Calculated properties

* gaseous CHF2CHF, name: 1,2,2-trifluoroethyl radical: ωB97M-V//ωB97X-D3(BJ) E(cation//cation) − E(cation//neutral) -0.68 eV, E_anion(relaxed, weakly bound fragments) − E_anion(neutral geometry) -1.37 eV